Relaxed structures from a DFT study of these cases:
- the reaction CoI* + Cl* + HI(g) → CoI2* + HCl(g) at the added Co atom (originally bonded to 4 Cl) on CoCl2(10-14) with one added CoCl2 unit
- the reaction CoI2* → CoI2(g) at the added Co atom (originally bonded to 4 Cl) on CoCl2(10-14) with one added CoCl2 unit
- the reaction Co* + 2 Cl* → CoCl2(g) at the added Co atom (originally bonded to 4 Cl) on CoCl2(10-14) with one added CoCl2 unit
- the reaction Co* + 2 Cl* + 2 HI(g) → CoI2(g) + 2 HCl(g) at the added Co atom (originally bonded to 4 Cl) on CoCl2(10-14) with one added CoCl2 unit
- the etch reaction CoCl2(s) + 2 HI(g) → CoI2(g) + 2 HCl(g) of bulk CoCl2 (R-3m)
- the added Co atom (originally bonded to 4 Cl) carrying 1 I (the surface has 1 Cl fewer) on CoCl2(10-14) with one added CoCl2 unit
- the added Co atom (originally bonded to 4 Cl) carrying 2 I (the surface has 2 Cl fewer) on CoCl2(10-14) with one added CoCl2 unit

They can include metastable forms and reference structures, such as a clean host or a free molecule. Learned potentials proposed many of the starting structures, and made any amorphous part.

A slab (Cl48Co25I2, net moment 75 μB), relaxed in r2SCAN+rVV10 with the first 18 atoms held:
75
Lattice="12.6963 0 0 4.9352 11.6979 0 0 0 30" pbc="T T F"
Cl 12.586 0.162 6.004
Cl 2.826 2.115 6
Cl 5.766 4.064 6.002
Cl 8.706 6.013 6.003
Cl 11.646 7.96 6.004
Cl 14.584 9.909 6.005
Cl 7.898 0.851 6.411
Cl 10.836 2.801 6.411
Cl 13.774 4.753 6.413
Cl 4.016 6.702 6.414
Cl 6.955 8.65 6.414
Cl 9.894 10.598 6.411
Co 10.335 0.365 6.519
Co 13.272 2.317 6.518
Co 3.514 4.268 6.518
Co 6.454 6.216 6.52
Co 9.395 8.165 6.52
Co 12.332 10.114 6.519
Co 7.791 1.012 8.82
Co 10.729 2.961 8.819
Co 13.669 4.915 8.824
Co 3.912 6.858 8.837
Co 6.846 8.811 8.824
Co 9.789 10.76 8.819
Cl 10.196 0.574 8.856
Cl 5.405 1.415 8.867
Cl 13.134 2.529 8.852
Cl 8.347 3.367 8.869
Cl 3.375 4.478 8.855
Cl 11.288 5.315 8.878
Cl 6.314 6.427 8.857
Cl 14.23 7.27 8.9
Cl 9.252 8.376 8.853
Cl 4.459 9.209 8.9
Cl 12.195 10.324 8.856
Cl 7.401 11.16 8.878
Cl 7.726 1.108 11.252
Co 5.341 1.513 11.308
Cl 2.933 1.937 11.311
Cl 10.671 3.05 11.257
Co 8.283 3.462 11.311
Cl 5.882 3.891 11.332
Cl 13.606 4.992 11.268
Co 11.223 5.395 11.324
Cl 8.827 5.845 11.312
Cl 3.858 6.939 11.292
Co 14.162 7.346 11.34
Cl 11.756 7.78 11.332
Cl 6.799 8.898 11.27
Co 4.416 9.298 11.344
Cl 9.729 10.85 11.257
Co 7.353 11.252 11.324
Cl 4.949 11.686 11.331
Cl 14.731 9.69 11.473
Co 12.613 0.171 13.674
Cl 5.257 1.614 13.707
Co 2.831 2.119 13.659
Cl 8.22 3.581 13.711
Co 5.79 4.026 13.7
Cl 11.124 5.513 13.743
Co 8.697 6.01 13.66
Co 11.629 7.936 13.676
Cl 7.282 11.391 13.745
Cl 14.007 7.392 13.774
Cl 4.428 9.465 13.777
Cl 10.237 0.451 13.963
Co 14.738 9.678 13.955
Cl 12.293 10.236 13.962
Cl 13.263 2.302 14.206
Cl 3.53 4.249 14.205
Cl 6.461 6.198 14.201
Cl 9.413 8.164 14.211
Co 13.494 11.551 15.577
I 14.77 9.626 16.686
I 7.413 1.578 16.914

A slab (Cl48Co25I2, net moment 75 μB), relaxed in r2SCAN+rVV10 with the first 18 atoms held:
75
Lattice="12.6963 0 0 4.9352 11.6979 0 0 0 30" pbc="T T F"
Cl 12.586 0.162 6.004
Cl 2.826 2.115 6
Cl 5.766 4.064 6.002
Cl 8.706 6.013 6.003
Cl 11.646 7.96 6.004
Cl 14.584 9.909 6.005
Cl 7.898 0.851 6.411
Cl 10.836 2.801 6.411
Cl 13.774 4.753 6.413
Cl 4.016 6.702 6.414
Cl 6.955 8.65 6.414
Cl 9.894 10.598 6.411
Co 10.335 0.365 6.519
Co 13.272 2.317 6.518
Co 3.514 4.268 6.518
Co 6.454 6.216 6.52
Co 9.395 8.165 6.52
Co 12.332 10.114 6.519
Co 7.805 0.998 8.819
Co 10.738 2.943 8.82
Co 13.67 4.914 8.817
Co 3.907 6.882 8.838
Co 6.83 8.822 8.837
Co 9.785 10.758 8.817
Cl 10.209 0.558 8.86
Cl 5.424 1.405 8.854
Cl 13.139 2.517 8.854
Cl 8.357 3.349 8.856
Cl 3.378 4.496 8.853
Cl 11.287 5.296 8.855
Cl 6.302 6.445 8.858
Cl 14.231 7.282 8.891
Cl 9.235 8.382 8.853
Cl 4.448 9.239 8.936
Cl 12.2 10.317 8.854
Cl 7.386 11.163 8.89
Cl 2.986 1.951 11.236
Cl 13.603 4.988 11.245
Cl 11.732 7.754 11.237
Cl 9.742 10.85 11.245
Cl 7.746 1.099 11.259
Co 5.374 1.504 11.298
Cl 10.666 3.036 11.26
Co 8.287 3.454 11.298
Cl 5.897 3.893 11.266
Co 11.216 5.379 11.299
Cl 8.811 5.827 11.266
Cl 3.845 6.973 11.299
Co 14.14 7.345 11.33
Cl 6.771 8.914 11.298
Co 7.362 11.271 11.329
Co 4.384 9.337 11.387
Cl 14.712 9.714 11.535
Cl 4.957 11.665 11.534
Co 2.868 2.215 13.561
Co 5.768 4.11 13.607
Co 8.662 6.03 13.608
Co 11.536 7.965 13.562
Cl 5.287 1.696 13.71
Cl 8.189 3.602 13.719
Cl 11.073 5.534 13.71
Cl 13.934 7.366 13.726
Cl 7.424 11.469 13.725
Cl 13.306 2.475 13.929
Cl 4.392 9.325 13.943
Cl 12.173 10.147 13.929
Co 0.123 0.209 13.965
Co 14.45 9.716 13.965
Cl 3.526 4.35 14.117
Cl 6.429 6.254 14.139
Cl 9.313 8.187 14.119
Cl 10.342 0.357 14.205
Co 16.223 10.63 15.755
I 0.537 0.102 16.781
I 14.388 9.293 16.781

A slab (Cl48Co25I2, net moment 75 μB), relaxed in r2SCAN+rVV10 with the first 18 atoms held:
75
Lattice="12.6963 0 0 4.9352 11.6979 0 0 0 30" pbc="T T F"
Cl 12.586 0.162 6.004
Cl 2.826 2.115 6
Cl 5.766 4.064 6.002
Cl 8.706 6.013 6.003
Cl 11.646 7.96 6.004
Cl 14.584 9.909 6.005
Cl 7.898 0.851 6.411
Cl 10.836 2.801 6.411
Cl 13.774 4.753 6.413
Cl 4.016 6.702 6.414
Cl 6.955 8.65 6.414
Cl 9.894 10.598 6.411
Co 10.335 0.365 6.519
Co 13.272 2.317 6.518
Co 3.514 4.268 6.518
Co 6.454 6.216 6.52
Co 9.395 8.165 6.52
Co 12.332 10.114 6.519
Co 7.799 0.994 8.813
Cl 5.417 1.401 8.843
Co 10.733 2.959 8.817
Cl 8.35 3.346 8.85
Co 13.663 4.935 8.839
Co 3.892 6.873 8.845
Co 6.848 8.809 8.818
Co 9.802 10.743 8.815
Cl 10.199 0.561 8.854
Cl 13.136 2.544 8.851
Cl 3.362 4.498 8.856
Cl 11.292 5.328 8.899
Cl 6.298 6.433 8.854
Cl 9.266 8.366 8.854
Cl 4.449 9.213 8.907
Cl 12.207 10.306 8.861
Cl 7.42 11.154 8.851
Cl 14.204 7.296 8.954
Cl 10.659 3.018 11.243
Cl 6.826 8.898 11.244
Cl 7.723 1.088 11.252
Co 5.341 1.517 11.274
Cl 2.953 1.948 11.252
Co 8.273 3.431 11.29
Cl 5.873 3.884 11.253
Cl 13.607 5.011 11.295
Co 11.206 5.375 11.342
Cl 8.798 5.796 11.26
Cl 3.837 6.958 11.303
Co 4.444 9.311 11.35
Cl 9.746 10.855 11.251
Co 7.373 11.256 11.293
Cl 4.989 11.694 11.265
Co 14.138 7.382 11.407
Cl 11.762 7.737 11.582
Cl 14.744 9.711 11.599
Co 12.695 0.243 13.601
Co 2.829 2.184 13.592
Co 5.706 4.091 13.594
Co 8.59 5.945 13.593
Cl 5.232 1.683 13.702
Cl 8.119 3.548 13.714
Cl 11.005 5.337 13.735
Cl 4.56 9.487 13.74
Cl 7.329 11.447 13.713
Cl 14.135 7.319 13.929
Cl 9.227 8.096 14.049
Co 14.902 9.94 14.04
Cl 10.466 0.504 14.065
Cl 13.306 2.404 14.13
Cl 3.476 4.331 14.121
Cl 6.365 6.224 14.125
Co 11.51 7.667 14.05
I 12.15 10.369 14.353
Co 13.344 8.579 15.796
Cl 15.21 9.578 16.404
I 11.596 7.145 16.853

A slab (Cl48Co25I2, net moment 75 μB), relaxed in r2SCAN+rVV10 with the first 18 atoms held:
75
Lattice="12.6963 0 0 4.9352 11.6979 0 0 0 30" pbc="T T F"
Cl 12.586 0.162 6.004
Cl 2.826 2.115 6
Cl 5.766 4.064 6.002
Cl 8.706 6.013 6.003
Cl 11.646 7.96 6.004
Cl 14.584 9.909 6.005
Cl 7.898 0.851 6.411
Cl 10.836 2.801 6.411
Cl 13.774 4.753 6.413
Cl 4.016 6.702 6.414
Cl 6.955 8.65 6.414
Cl 9.894 10.598 6.411
Co 10.335 0.365 6.519
Co 13.272 2.317 6.518
Co 3.514 4.268 6.518
Co 6.454 6.216 6.52
Co 9.395 8.165 6.52
Co 12.332 10.114 6.519
Co 7.791 1.013 8.82
Co 10.73 2.96 8.82
Co 13.668 4.915 8.823
Co 3.914 6.856 8.839
Co 6.845 8.812 8.823
Co 9.791 10.758 8.821
Cl 10.195 0.572 8.856
Cl 5.405 1.413 8.869
Cl 13.135 2.529 8.852
Cl 8.347 3.366 8.868
Cl 3.374 4.478 8.856
Cl 11.289 5.316 8.878
Cl 6.314 6.428 8.857
Cl 14.232 7.269 8.897
Cl 9.253 8.376 8.853
Cl 4.457 9.208 8.897
Cl 12.197 10.324 8.856
Cl 7.403 11.161 8.877
Cl 7.729 1.107 11.252
Co 5.345 1.508 11.312
Cl 2.936 1.937 11.311
Cl 10.67 3.051 11.257
Co 8.281 3.464 11.31
Cl 5.881 3.889 11.331
Cl 13.608 4.993 11.267
Co 11.223 5.396 11.324
Cl 8.827 5.847 11.312
Cl 3.857 6.941 11.291
Co 14.162 7.346 11.338
Cl 11.757 7.781 11.332
Cl 6.797 8.9 11.267
Co 4.413 9.304 11.337
Cl 9.728 10.848 11.257
Co 7.352 11.253 11.323
Cl 4.948 11.689 11.332
Cl 14.729 9.69 11.475
Co 12.615 0.17 13.677
Cl 5.258 1.614 13.71
Co 2.832 2.119 13.659
Cl 8.219 3.581 13.71
Co 5.789 4.029 13.697
Cl 11.125 5.514 13.744
Co 8.697 6.01 13.66
Co 11.628 7.936 13.677
Cl 7.282 11.39 13.743
Cl 14.009 7.391 13.774
Cl 4.43 9.463 13.773
Cl 10.238 0.448 13.964
Co 14.741 9.672 13.959
Cl 12.295 10.234 13.965
Cl 13.265 2.301 14.207
Cl 3.529 4.25 14.203
Cl 6.46 6.199 14.2
Cl 9.411 8.166 14.208
Co 13.499 11.547 15.579
I 14.774 9.623 16.69
I 7.422 1.568 16.926
